Computed values

Calculations on NbTa4Mo4 (Imm2, No. 44) with GGA-PBEsol yield a longitudinal speed of sound in a polycrystal of 5.121 km/s, a transverse speed of sound in a polycrystal of 2.559 km/s and an elastic Debye temperature of 336.0 K.

Calculations on ZrTi3Nb2Sb2 (I4mm, No. 107) with GGA-PBEsol yield a longitudinal speed of sound in a polycrystal of 5.475 km/s, a transverse speed of sound in a polycrystal of 2.986 km/s and an elastic Debye temperature of 376.1 K.

Calculations on VSnS4 (Imma, No. 74) with GGA-PBEsol yield a longitudinal speed of sound in a polycrystal of 4.258 km/s, a transverse speed of sound in a polycrystal of 2.498 km/s and an elastic Debye temperature of 300.0 K.

Calculations on LaYCu4Si4 (Cmmm) with GGA-PBEsol yield a longitudinal speed of sound in a polycrystal of 6.057 km/s, a transverse speed of sound in a polycrystal of 3.539 km/s and an elastic Debye temperature of 464.4 K.

Calculations on SrPb2Te2Se (Immm, No. 71) with GGA-PBEsol yield a longitudinal speed of sound in a polycrystal of 3.258 km/s, a transverse speed of sound in a polycrystal of 1.810 km/s and an elastic Debye temperature of 187.8 K.

With GGA-PBEsol, we obtain for HfZrO2 (P321, No. 150) a longitudinal speed of sound in a polycrystal of 6.250 km/s, a transverse speed of sound in a polycrystal of 3.591 km/s and an elastic Debye temperature of 512.7 K.

Calculations on LiZrRhPb (F-43m, No. 216) with PET-OMat-S (machine-learned potential) yield a longitudinal speed of sound in a polycrystal of 4.338 km/s, a transverse speed of sound in a polycrystal of 2.313 km/s and an elastic Debye temperature of 295.2 K.

Calculations on InGaAl10N10As2 (P1, No. 1) with PET-OMat-S (machine-learned potential) yield a longitudinal speed of sound in a polycrystal of 7.612 km/s, a transverse speed of sound in a polycrystal of 4.249 km/s and an elastic Debye temperature of 602.3 K.

Calculations on Cs3RbGd4Se8 (R-3m, No. 166) with GGA-PBEsol yield a longitudinal speed of sound in a polycrystal of 3.402 km/s, a transverse speed of sound in a polycrystal of 1.952 km/s and an elastic Debye temperature of 204.3 K.

With HSE06 hybrid DFT, we obtain for NbCoGe (F-43m) a longitudinal speed of sound in a polycrystal of 6.565 km/s, a transverse speed of sound in a polycrystal of 3.715 km/s and an elastic Debye temperature of 499.7 K.

With GGA-PBEsol, we obtain for Be3ZnTe4 (P-43m, No. 215) a longitudinal speed of sound in a polycrystal of 4.434 km/s, a transverse speed of sound in a polycrystal of 2.565 km/s and an elastic Debye temperature of 295.9 K.

With GGA-PBEsol, we obtain for Sn4Ge6SiC (Cm, No. 8) a longitudinal speed of sound in a polycrystal of 4.508 km/s, a transverse speed of sound in a polycrystal of 2.559 km/s and an elastic Debye temperature of 294.5 K.